DFT results

formula & symmetry & system & functional & remark & result \\
\hline
beta-Sr2SiO4 & P21/c & C on O's site, site 4e at 0.35 0.23 0.82 & r2SCAN with HSE06 band edges & further charges may be stable & emission FWHM at 300 K for hole capture in charge state -1 0.66 eV \\
LiAl(NH$_{2}$)$_{4}$ & P2$_{1}$/c, monoclinic & $\mathrm{V_{Li}}$ defect & r2SCAN+rVV10 with HSE06 band edges & further charges may be stable & emission FWHM at 300 K for electron capture in charge state 0 0.77 eV \\